Calculated properties

The (001) face of CdSb-type ZnSb (d_slab = 12.1 Å) was studied in HSE06@PBE, where its ionization potential equals 4.82 eV.